DFT results

Al7P2As3Bi2 (R3m, #160) by PET-OMat-S (machine-learned potential) => single-crystal elastic constant C44 28.62 GPa, isotropic Poisson ratio (VRH) 0.275, polycrystalline longitudinal sound velocity 4.851 km/s, isotropic aggregate VS 2.701 km/s, Debye temperature from elastic constants 305.6 K
GaSbO4 (C2/m), +0.75% shear strain between [010] and [001] by r2SCAN meta-GGA => E(ε) − E(0) 0.110 meV atom⁻¹, shearing stress (τ) 0.386 GPa
Ba3TaSe6 (C2/m, #12) by DFT (PBEsol) => cell volume per atom 30.5 Å3/atom
rock salt zinc monoxide by r2SCAN0 => theoretical energy gap 3.69 eV [observed: ZnO (wurtzite, P63mc): band gap = 3.44 eV (low temperature)]
hafnium zirconate (Cmmm, #65), +2.25% shear strain between [100] and [001] by r2SCAN meta-GGA => hole effective mass mh* harmonically averaged over directions 1.942 m_e, E(ε) − E(0) 2.204 meV atom⁻¹, shearing stress (τ) 2.480 GPa
MnNi15 (Pm-3m, #221), on the lattice of MnFe15 by r2SCAN meta-GGA => density of states N(E) averaged over approximately EF ± 0.4 eV 1.491 states/eV per atom, spin polarization ratio near the Fermi energy -74.42 %
BaLuTe2Cl (P4/mmm, #123) by DFT (PBEsol) (remark: without LO-TO splitting) => highest-frequency Γ mode without LO–TO splitting 314 cm⁻¹
NiLu2S4 (Fd-3m) by MS-PBEl (remark: not the ground state) => density of states N(E) averaged over approximately EF ± 0.4 eV 0.478 states/eV per atom, spin polarization ratio near the Fermi energy -96.25 %, largest on-site spin moment 1.431 μ_B